MS2 gives lead metastannate (space group P4mm) (remark: doubtful: it includes the strain energy of another functional's geometry) an E_f of -1.4 eV/atom.

PET-MAD-S 1.6+D3(BJ) (machine-learned potential) gives Mg3Cd5Te8 (space group Pm) an E_f of -0.7 eV/atom.

PET-OMAD-S (machine-learned potential) predicts that Li2PtCd (space group F-43m) has an E_f of -0.4 eV/atom.

r2SCAN gives NaSrSn2O6 (space group Cmmm) an E_f of -2.0 eV/atom.

MACE-MPA-0+D3(BJ) (machine-learned potential) predicts that bismuth trioxide (space group Fd-3m) has an E_f of -1.4 eV/atom. When Bi2O3 (P21/c) is measured, the formation enthalpy is -573.9 kJ/mol, or -1.19 eV/atom.

WC gives ordered Si0.5Ge0.5 (space group R-3m) an E_f of 0.0 eV/atom.

PBE+D3 predicts that MgAg4Cd2Sn (space group R-3m) (remark: doubtful: it includes the strain energy of another functional's geometry) has an E_f of -0.2 eV/atom.

PET-OMat-S (machine-learned potential) predicts that hafnium monocarbide (space group P3m1) (remark: doubtful: it includes the strain energy of another functional's geometry) has an E_f of 0.4 eV/atom. As measured, HfC (B1, Fm-3m) has a formation enthalpy of -230.3 kJ/mol (298 K).

PBEsol predicts that La2NiSiO6 (space group P4/mmm) has an E_f of -2.8 eV/atom.

PBEsol gives silver bismuth diselenide (space group P3m1) an E_f of -0.1 eV/atom. As measured, AgBiSe2 (P-3m1) has a formation enthalpy of -94.1 kJ/mol (298 K, EMF).

PBEsol predicts that copper chromium disulfide (space group P-3m1) (remark: doubtful: it includes the strain energy of another functional's geometry) has an E_f of -0.5 eV/atom.

PET-MAD-S 1.6 (machine-learned potential) gives InBAsSb (space group Pm) an E_f of 0.2 eV/atom.

r2SCAN predicts that V3MoO6 (space group R3) (remark: doubtful) has an E_f of -2.5 eV/atom.

SCAN predicts that GeZnSeTe (space group P-6m2) (remark: doubtful: it includes the strain energy of another functional's geometry) has an E_f of 0.0 eV/atom.

SevenNet-l3i5 (machine-learned potential) predicts that tetragonal yttrium orthoniobate has an E_f of -3.1 eV/atom.

RPBE predicts that RhNiAl2 (space group P4/mmm) has an E_f of -0.8 eV/atom.

PBEsol gives YScInN3 (space group P3m1) an E_f of -1.2 eV/atom.

MS2 gives monoclinic hafnium dioxide (remark: doubtful: it includes the strain energy of another functional's geometry) an E_f of -3.7 eV/atom. In the lab, it shows a formation enthalpy of -1144.7 kJ/mol (monoclinic, 298 K).

PBEsol predicts that Hg2Be3S4Se (space group R3m) has an E_f of -0.5 eV/atom.

vdW-DF gives AlBP2 (space group Cmm2) an E_f of 0.0 eV/atom.

r2SCAN+D4 gives CsAuO2 (space group P63/mmc) (remark: doubtful: it includes the strain energy of another functional's geometry) an E_f of -0.5 eV/atom.

MACE-MPA-0 (machine-learned potential) predicts that SnSi5C6 (space group P3m1) has an E_f of 0.0 eV/atom.

rev-vdW-DF2 predicts that CuIn4GaS8 (space group F-43m) (remark: doubtful: it includes the strain energy of another functional's geometry) has an E_f of -0.6 eV/atom.

RPBE predicts that ordered AuCl0.5I0.5 (space group R-3m) has an E_f of 0.2 eV/atom.

PBEsol predicts that FeNbSe4 (space group P2/m) (remark: doubtful: it includes the strain energy of another functional's geometry) has an E_f of -0.5 eV/atom.

r2SCAN predicts that KAgBr2 (space group P-3m1) has an E_f of -1.3 eV/atom.

SevenNet-0 (machine-learned potential) gives SbIn3O6 (space group R3) an E_f of -1.5 eV/atom.

rSCAN gives Ru5Cu2Al3 (space group P2/m) (remark: doubtful: it includes the strain energy of another functional's geometry) an E_f of -0.2 eV/atom.

WC gives ZnMn2Se4 (space group Fd-3m) (remark: doubtful: it includes the strain energy of another functional's geometry) an E_f of -0.5 eV/atom.

SevenNet-0+D3(BJ) (machine-learned potential) gives moschelite (mercury(I) iodide) an E_f of -0.5 eV/atom. As measured, it has a formation enthalpy of -121.34 kJ/mol for Hg2I2 (298 K).

AM05 predicts that Sr2NbZrS2O4 (space group I4/m) has an E_f of -2.6 eV/atom.

LDA predicts that WReS2Se2 (space group Pm) (remark: doubtful: it includes the strain energy of another functional's geometry) has an E_f of -0.6 eV/atom.